Computed values

SevenNet-l3i5 (machine-learned potential) predicts that C1 Nb1 Si1 V1 (R3m) has a ΔH_f of -0.52 eV/atom. MACE-MPA-0 (machine-learned potential) predicts that CaSrTi2O6 (Amm2) has a ΔH_f of -3.27 eV/atom. DFT-PBE predicts that H4 Ni1 Pt1 Tl4 (P4/mmm) (remark: doubtful: it includes the strain energy of another functional's geometry) has a ΔH_f of 0.21 eV/atom. DFT-PBE predicts that Cr1 Cs1 S2 (R3̄m) has a ΔH_f of -0.84 eV/atom.